With DFT (r2SCAN), we obtain for orthorhombic ScMoB4 (space group Cmmm) a ΔHf of -0.6 eV atom⁻¹.
With r2SCAN+rVV10, we obtain for trigonal NaAl2Si2 (space group P-3m1) a volume of 21 Å³ per atom.
With self-consistent phonons (a learned potential corrected by r2SCAN, on DFT's structure as the potential relaxed it when warm), we obtain for orthorhombic PbSbO2Cl (space group Cmcm) a degree of anharmonicity at 300 K (SCPH, machine-learned potential corrected to r2SCAN) of 0.28.
With DFT (r2SCAN), we obtain for Na4P2O7 (space group P212121) a total (electronic + ionic) dielectric constant of 6.
Calculations on orthorhombic KBa3Ge4 (space group Pmm2) with DFT (PBEsol) yield an intrinsic (phonon-limited) resistivity along the easy transport direction at 300 K of 54.17 micro-ohm cm, a ratio of the largest to the smallest principal resistivity of 136.03, an electron-phonon resistivity at 77 K in the Ziman approximation of 22.06 micro-ohm cm, a temperature coefficient of the phonon-limited resistivity at 300 K of 0.35 % per K, a Drude scattering time τ at 300 K of 10.1 fs and a Drude plasma frequency ωp from PBEsol of 2.12 eV.
Calculations on rhombohedral MgIn2Se4 (space group R-3m) with r2SCAN+rVV10 yield a calculated band-gap energy of 0.8 eV.
With PET-MAD, harmonic (on a structure that the potential relaxed and DFT didn't), we obtain for LaYIr2H4 (space group Amm2) (element: H) a lowest Γ-point optical phonon frequency from a machine-learned potential (negative if imaginary) of 93 cm⁻¹, a highest zone-centre mode wavenumber from an ML force field neglecting LO/TO splitting of 1817 cm⁻¹, a lowest phonon frequency at cell-doubling wavevectors from a machine-learning potential (negative if imaginary) of 46 cm⁻¹, a MLIP minimum phonon frequency ω_min (negative if imaginary, otherwise 0) of 0 cm⁻¹, an upper limit of the phonon spectrum predicted by an ML potential of 1846 cm⁻¹ and an average vibrational frequency calculated with a machine-learned force field of 638 cm⁻¹.
Calculations on orthorhombic K2Hg3Se4 (space group Ibam) with r2SCAN+rVV10 yield a ΔHf of -0.7 eV atom⁻¹.